When a Si dopant on a P site in La1 P1 S1 [#62] (1/8 substitution) is calculated with optB88-vdW (remark: doubtful: it includes the strain energy of another functional's geometry), the substitution energy is 1.14 eV.
We ran SevenNet-0 (machine-learned potential) on a Mg dopant on a Fe site (site 2 of 4) in Fe13 Ge3 [#221] (1/26 substitution) and found that its substitution energy is 0.40 eV.
We ran LDA on a Ni dopant on a Zn site in Ca1 Ge1 Zn1 [#194] (1/8 substitution) and found that its substitution energy is 0.48 eV.
We ran r²SCAN on a Te dopant on a S site (site 2 of 2) in S2 Ta1 [#166] (1/16 substitution) (remark: doubtful: it includes the strain energy of another functional's geometry) and found that its substitution energy is 1.36 eV.
When an Ag dopant on a Mg site in Cu2 Mg1 [#194] (1/12 substitution) is calculated with GAM (remark: doubtful: it includes the strain energy of another functional's geometry), the substitution energy is 0.29 eV.
When a Pb dopant on a Bi site in Bi1 Ge1 Te3 [#162] (1/6 substitution) is calculated with rVV10 (remark: doubtful), the substitution energy is -0.01 eV.
We ran MACE-MPA-0 (machine-learned potential) on a Mn dopant on an Ir site in Ir1 La2 Pd1 [#225] (1/8 substitution) and found that its substitution energy is 2.07 eV.
We ran AM05 on a Cu dopant on a Ni site in Al5 Ir1 Ni1 Ru3 [#99] (1/4 substitution) (remark: doubtful: it includes the strain energy of another functional's geometry) and found that its substitution energy is 0.65 eV.
When Bi substituting for Hg (3-fold site) in Cs2Hg3Sn2S8 [P-1] (1 in 6) is calculated with PBEsol, the substitution energy is 0.96 eV.
We ran PBEsol on a Sn dopant on a Ga site in Ba1 Ga1 Mg1 [#129] (1/8 substitution) and found that its substitution energy is -0.81 eV.
We ran r²SCAN on a Ta dopant on a Hf site in C5 Hf1 W1 Zr3 [#160] (1/4 substitution) (remark: doubtful: the cells may differ in a second way, such as a distortion that only some of them made, so their differences needn't come from the stated change) and found that its substitution energy is 0.60 eV.
When a P dopant on a Te site in Al1 Te2 Zr6 [#157] (1/6 substitution) is calculated with r2SCAN-L (remark: doubtful: it includes the strain energy of another functional's geometry), the substitution energy is -1.08 eV.
When a Ge dopant on a Sb site (site 2 of 3) in Al2 Ga5 P4 Sb3 [#8] (1/9 substitution) is calculated with LDA (remark: doubtful: it includes the strain energy of another functional's geometry), the substitution energy is 0.19 eV.
We ran HSE06 on a Co dopant on a Ni site (site 1 of 3) in Ni3 Pt5 Si8 [#6] (1/6 substitution) (remark: doubtful: it includes the strain energy of another functional's geometry) and found that its substitution energy is 0.31 eV.
When Be substituting for Ni in Ni [Fm-3m] (1 in 27) is calculated with r²SCAN, the substitution energy is -0.56 eV.
We ran rev-vdW-DF2 on I substituting for Te (site 1 of 5) in Ga7Te10 [R32] (1 in 20) (remark: doubtful: it includes the strain energy of another functional's geometry) and found that its substitution energy is 0.21 eV.
When a Si dopant on an Al site (site 2 of 4) in Al7 Ga1 P8 [#111] (1/14 substitution) is calculated with PBEsol+D3(BJ) (remark: doubtful: it includes the strain energy of another functional's geometry), the substitution energy is 1.34 eV.
When a Pb dopant on an In site in Al3 In1 P4 [#115] (1/4 substitution) is calculated with MACE-MPA-0 (machine-learned potential), the substitution energy is 1.41 eV.
When a Pb dopant on a Ta site in Ge1 Mn2 Ta1 [#123] (1/8 substitution) is calculated with r²SCAN (remark: doubtful: it includes the strain energy of another functional's geometry), the substitution energy is 4.32 eV.
We ran HSE06 on S substituting for P (next to 4 In) in In5GaP4As2 [P-4m2] (1 in 8) (remark: doubtful: it includes the strain energy of another functional's geometry) and found that its substitution energy is 0.42 eV.
When a Pb dopant on a Bi site in Bi1 Ge1 Se2 Y4 [#10] (1/4 substitution) is calculated with vdW-DF3-opt2 (remark: doubtful: it includes the strain energy of another functional's geometry), the substitution energy is 0.83 eV.
When Zr substituting for Ca in CaFeCoC2 [I-4m2] (1 in 5) is calculated with r2SCAN+SOC, the substitution energy is 0.75 eV.
We ran r²SCAN on a Re dopant on a Si site in γ-Nb₅Si₃ (1/12 substitution) and found that its substitution energy is 2.11 eV.
When a S dopant on a Te site in Ga4 Se3 Te1 [#31] (1/4 substitution) is calculated with MACE-MPA-0+D3(BJ) (machine-learned potential), the substitution energy is -0.79 eV.
We ran r²SCAN on a Ru dopant on a Cu site in L12 AuCu₃ (1/24 substitution) (remark: doubtful) and found that its substitution energy is 1.24 eV.
We ran HSE06 on Au substituting for P in AgCu2PS4 [Pmn21] (1 in 4) and found that its substitution energy is 4.19 eV.
We ran PBEsol on W substituting for Zr (site 3 of 5) in ScZr12Zn3 [P4/mmm] (1 in 24) and found that its substitution energy is 0.98 eV.
When Pb substituting for Na in NaAg2AlF6 [R-3] (1 in 4) is calculated with r2SCAN+SOC, the substitution energy is 3.85 eV.
When a Pb dopant on a Sn site in Hg1 S2 Sn1 [#164] (1/9 substitution) is calculated with r²SCAN, the substitution energy is 1.23 eV.
When a Hf dopant on a W site (site 2 of 2) in Mo7 Pt3 W2 [#6] (1/4 substitution) is calculated with HSE06, the substitution energy is -0.79 eV.
When a Cu dopant on a Si site in La4 Sb1 Si2 [#122] (1/8 substitution) is calculated with TM (remark: doubtful: it includes the strain energy of another functional's geometry), the substitution energy is 1.98 eV.
We ran BEEF-vdW on Nb substituting for Ta in TaVW4Mo2 [P-4m2] (1 in 4) and found that its substitution energy is 0.10 eV.